DFT results

one-shot HSE06 on r2SCAN+rVV10 orbitals and geometries gives a free-standing (011) film of 8 cation layers cut from monoclinic (P21/c) ZrO2 (with 1 × (O replaced by 2 Cl) on each face per 38 Å² cell) (remark: not checked against measurements; the k-mesh can miss a band edge) a mean electron affinity χ of the two faces, referenced to the bulk conduction band minimum of 4.16 eV.